SnSi3CGe3 (Cm), +0.75% biaxial strain in the (010) plane | PBEsol | lattice constant a 12.65 Å | lattice constant b 3.755 Å | lattice constant c 6.700 Å | density 4.583 g/cm³ | mean distance to the nearest neighbour 2.202 Å | shortest distance from Si to its first shell of neighbours 1.911 Å
Chevrel phase InMo₆S₈, (0001)-plane biaxial strain: -1.5% | PBEsol (remark: doubtful) | density of states within about 0.4 eV of the Fermi level 0.532 states/eV per atom
monoclinic ordered Ge₀.₅Si₀.₅O₂ (C2, No. 5), (001)-plane biaxial strain: +1.6% | GLLB-SC (remark: doubtful) | hole mass (harmonic mean over directions) 4.348 m_e
orthorhombic Zr₃SrBa₂O₉ (Cmmm, No. 65) | PBE | volume 14.9 Å³ per atom